Simulation summary

La4AsTe3 [Cmmm] by r²SCAN+rVV10 -> second-order elastic constant C44 18.1 GPa, second-order elastic constant C55 69.5 GPa, second-order elastic constant C66 18.0 GPa